Q: What does HSE give for gallium monoiodide (space group I4/mmm)?
A: The calculated VBM–CBM gap is 1.4 eV.

Task: estimate the r²SCAN result for MgRh4 (space group I4/m).
Answer: elastic stiffness C16 -25.4 GPa

Task: estimate the r²SCAN result for ScMg2Al (space group Cmcm).
Answer: Sc 3d orbital occupancy per atom 2.2, occupied Sc 3d band centre relative to E_F -1.28 eV, Al 3p orbital occupancy per atom 3.3 and occupied Al 3p band centre relative to E_F -2.17 eV

Task: estimate the r2SCAN shifted to the HSE06 gap result for Rb5InPb8 (space group R-3m).
Answer: n_∞ 5.37, high-frequency dielectric constant ε_∞ 28.8, n(589 nm) 2.74, optical birefringence (λ → ∞) 1.438, birefringence at a wavelength of 589 nm 1.748 and direct absorption onset at α = 1 μm⁻¹ 0.44 eV

Task: estimate the r²SCAN result for Ni2RhIr2 (space group P-3m1).
Answer: spontaneous magnetization 0.29 T and spin polarization at the Fermi level -14 %

Task: estimate the r²SCAN result for Ca2Zn(BO3)2 (space group C2/m).
Answer: effective electron mass at 6° to the c direction 0.37 m0, electron effective mass along [010] 0.53 m0 and effective mass of conduction electrons along a direction inclined 6° to the reciprocal lattice vector a* 0.66 m0

Q: What does r²SCAN give for Sc3Cu4Sn4 (space group Immm)?
A: The imaginary dielectric function ε_2 (interband only) at 3 eV is 15 and the imaginary dielectric function ε_2 (interband only) at 5 eV is 9.6.

Q: What does r2SCAN+rVV10 give for TlSc2I6 (space group C2/m)?
A: The size of the spin moment per scandium atom with spin-orbit interaction included is 0.33 μ_B.

Q: What does r²SCAN give for Rb2ZnPu3O12 (space group R-3m)?
A: The volume per atom is 17 A^3/atom.

Q: What does r²SCAN give for Pd9Cu2Te (space group P4/mmm)?
A: The Pd 4d partial density of states at the Fermi level per eV per Pd atom is 1.07, the Cu 3d partial density of states at the Fermi level per eV per Cu atom is 0.23, the Te 5s partial density of states at the Fermi level per eV per Te atom is 0.053 and the Te 5p partial density of states at the Fermi level per eV per Te atom is 0.64.

Q: What does r²SCAN give for La2IrGa (space group P21/m)?
A: The imaginary dielectric function ε_2 (interband only) at 3 eV is 15 and the imaginary dielectric function ε_2 (interband only) at 5 eV is 7.8.

Task: estimate the r²SCAN result for Rb2Pd(NO2)2Cl2 (space group Cmce).
Answer: formation enthalpy -1.0 eV/atom